Simulation summary

We ran PBE0-D3(BJ)//ωB97X-D3(BJ) on F⁻ formation from gaseous TiF2Cl2 by electron-induced ion-pair dissociation, leaving TiFCl2⁺ (remark: not checked against measurements) and found that its thermochemical threshold energy at 0 K is 11.28 eV.

When the N(C)–V(C) center in 4H-carborundum (4H, q = -1, sites: C (4 Si at 1.89 Å) and C (4 Si at 1.88–1.90 Å)) is calculated with r2SCAN meta-GGA (remark: such values missed their lab check), the initial-state C 1s binding-energy shift from the perfect crystal (mean over 2 atoms 2.7 Å from the defect's centre) is -0.49 eV, the initial-state C 1s binding-energy shift from the perfect crystal (mean over 2 atoms 3.6 Å from the defect's centre) is -0.62 eV, the initial-state C 1s binding-energy shift from the perfect crystal (one atom 3.8 Å from the defect's centre) is -0.35 eV, the initial-state C 1s binding-energy shift from the perfect crystal (mean over 2 atoms 4.0 Å from the defect's centre) is -0.11 eV, the initial-state C 1s binding-energy shift from the perfect crystal (mean over 2 atoms 4.3 Å from the defect's centre) is -0.59 eV and the initial-state C 1s binding-energy shift from the perfect crystal (mean over 2 atoms 4.4 Å from the defect's centre) is -0.29 eV.

We ran HSE06 ΔSCF on an O atom (bonded to 2 Si at 1.62 to 1.64 Å with an angle of 138°; 2.7 Å from the defect's centre; 0.5 Å into the Si from the interface) at interstitial H (charge +1; 2.5 Å into the Si from the interface) in a stack of SiO2 on (001) silicon (model 2) (remark: atoms' shifts narrowly missed their lab check; one small model of the interface) and found that its core-level O 1s binding-energy shift (relative to the same atom without the defect) is 0.69 eV.

We ran r2SCAN meta-GGA on interstitial O at the metastable form of the coincidence interface of RuAl(110) with O-terminated α-quartz SiO2(0001) (areal solute density 1/1.26 nm⁻², commensurate 10:6 surface cells, θ = 0°, ε(SiO2) = 1.1%, -1%) (remark: not checked against measurements; an idealized interface, with no sites tried inside the SiO2; the partner has distorted; the clean interface may be only metastable; may not be fully relaxed; the host has moments that may be an artifact; the interface was relaxed in a higher electronic state; the conductor would break within itself first; the fracture surfaces are metastable; the bare oxygen-rich face may have a lower form) and found that its free-surface segregation energy from an interstitial site in bulk RuAl (negative if bound) (solute on the RuAl fracture surface) is -3.68 eV.

When the surface of amorphous InGaZnO4, initially clean, with HBr adsorbed at an areal density of 12.0 nm⁻² (1.16 nm² supercell) is calculated with r²SCAN+rVV10 (remark: a rebuilt layer, which a real surface needn't reach; from a provisional projection; one patch of a glass that a learned potential made), the mean ICOHP of the intact back bonds to O before the modification (lifted surface Ga bonded to 1 Br of the added atoms) is -5.90 eV and the mean ICOHP of the intact back bonds to O after the modification (lifted surface Ga bonded to 1 Br of the added atoms) is -5.51 eV.

When Ga-doped Ge (Fd-3m, 2.0×10²⁰ cm⁻³, 0.463 at.% substitutional Ga) (periodic array of neutral dopants, at the undoped r2SCAN lattice, conduction band edge taken at L) is calculated with r2SCAN meta-GGA (remark: not checked against measurements), the change from spin-orbit coupling in the Fermi level's depth in the band (undoped host with as many holes in rigid bands) is 0.084 eV.

When the reaction Ir(MeCp)(chd)* → Ir(chd)* + (MeCp)* on Ir(111) precovered with 3.7 NH per nm² (1.61 nm² cell, chd: 1,3-cyclohexadiene) is calculated with harmonic transition-state theory on rev-vdW-DF2 (remark: this method missed its lab check on clean surfaces' barriers; the search may have missed a lower arrangement of the layer; DFT didn't follow the whole path; may be too fast, as any rise to the separated fragments isn't counted), the log10 of the forward rate constant in s⁻¹ (200 °C) is 2.5, the log10 of the forward rate constant in s⁻¹ (300 °C) is 4.3 and the log10 of the forward rate constant in s⁻¹ (400 °C) is 5.6.

We ran PBEsol (partly with r²SCAN force constants) + T-matrix and Boltzmann transport on a H(i) center in InAs (indium monoarsenide) (+1 charge state, 1 × 10²⁰ defects per cm³, excluding phonon scattering by free carriers) (remark: the same calculation in r2SCAN missed its lab check on dopants that give free carriers; the defect's scattering is probably a little low; the host's gap nearly or wholly closes in this functional; rough, as an atom is too loosely held to be harmonic) and found that its lattice thermal conductivity at 300 K (free paths limited by boundaries to 20 nm) is 2.55 W/(m K), its lattice thermal conductivity at 300 K (free paths limited by boundaries to 100 nm) is 4.51 W/(m K) and its lattice thermal conductivity at 300 K (free paths limited by boundaries to 1000 nm) is 7.05 W/(m K).

We ran r²SCAN+rVV10//rev-vdW-DF2 on the reaction C2H5* → C2H4* + H* on Mo(111) (remark: the same calculation in rev-vdW-DF2 missed its lab check) and found that its activation barrier from the adsorbed reactant is 0.51 eV.

When the gas-phase dissociation AlCl2(Me-amd) → AlCl2 + Me-amd (Me-amd: N,N'-dimethylacetamidinato) is calculated with B2GP-PLYP-D3(BJ)//ωB97X-D3(BJ) (remark: not checked against measurements), the bond dissociation energy at 0 K is 5.44 eV.

When the gas-phase reaction Rh(iPr-amd)(cod) + H2 → RhH(cod) + HiPr-amd (cod: 1,5-cyclooctadiene, iPr-amd: N,N'-diisopropylacetamidinato) is calculated with ωB97M(2)//PBE0-D3(BJ) (remark: not checked against measurements; the saddle lies below the separated products; oxidative addition wasn't searched), the activation enthalpy at 298 K (one step, from separated reactants) is 76.6 kJ/mol.

We ran r²SCAN on r²SCAN+rVV10 geometries on reacted Al(NMe2)3 (turned into C6H20AlN3 (with H2 from the slab, on O)) on amorphous SiO2 with 4.1 OH groups/nm² (surface coverage 0.69 nm⁻²) (remark: one small patch, and a learned potential made the glass; the surface is metastable, as it has a lower form; other products may be lower) and found that its shift of the vacuum level by the adsorbate (relative to the adsorbate-free surface) is -0.78 eV.